Simulation summary

Task: estimate the transition-state theory on optB88-vdW//r2SCAN+rVV10 result for the reaction O-H* + Ru(EtCp)(NC4H4) → O-Ru(NC4H4)* + EtCpH (Ru(EtCp)(NC4H4) = (ethylcyclopentadienyl)(pyrrolyl)ruthenium) on amorphous Al$_{2}$O$_{3}$ with 7.2 OH per 100 Å² of surface (cell footprint 1.11 nm², gas pressure set to 10 Pa) (remark: r2SCAN+rVV10 missed its lab check on sticking probabilities; a lower path may exist; an upper limit; one patch of a glass that a learned potential made; the slab has a lower form).
Answer: lg(r$_{net}$ / s⁻¹) per site, competing pathways excluded, T = 150 °C -20.9, lg(r$_{net}$ / s⁻¹) per site, competing pathways excluded, T = 250 °C -13.4, lg(r$_{net}$ / s⁻¹) per site, competing pathways excluded, T = 350 °C -8.5 and lg(r$_{net}$ / s⁻¹) per site, competing pathways excluded, T = 450 °C -6.2

Q: What does transition-state theory on HSE06-D3(BJ)//r2SCAN+rVV10 give for H2 adsorbed on Si(100)-(2×1), with one H on each dimer atom, carrying the product of Mo(PhEt)2 → Mo(PhEt)* + PhEt (with further changes of bonds) (cell footprint 1.18 nm², gas pressure set to 10 Pa) (remark: not checked against measurements; the precursor's own reaction is doubtful)?
A: The log10 of the equilibrium fractional coverage by the intact molecule at 250 °C, ignoring reactions is -7.9.